Simulation summary

| Crystal | Case | Functional | Remark | Result |
|---|---|---|---|---|
| PSG with a 1:8 P:Si atomic ratio (modeled as Si₃₂P₄O₇₄) | reaction P=O + H2 → P(H)-OH of one molecule with one P=O bond, at one 1.45 Å bond picked as typical, with the attacked P bonded to O at 1.45, O at 1.55, O at 1.58 and O at 1.58 Å, and the double bond's O to 1 P, in the product | r²SCAN+rVV10 | the glass is a bond-switching model | Bader charge of the attacked P 3.58 e; Bader charge of the double bond's O -1.38 e; Bader charge of the molecule's attacking H -0.55 e; Bader charge of the transferred H 0.65 e |
| borophosphosilicate glass (BPSG) with 3 B and 2 P atoms per 14 Si atoms (Si₂₈B₆P₄O₇₅ cell) | reaction P-O + H2S → P-SH + H-O of one molecule with one P-O bond, at one 1.59 Å bond picked as typical, with the attacked P bonded to 4 O, and the leaving O to 1 P and 1 Si at an angle of 129° to the bond, in the product | r²SCAN+rVV10 | the glass is a bond-switching model | Bader charge of the attacked P 3.34 e; Bader charge of the leaving O -1.46 e; Bader charge of the molecule's S -0.40 e; Bader charge of the transferred H 0.65 e |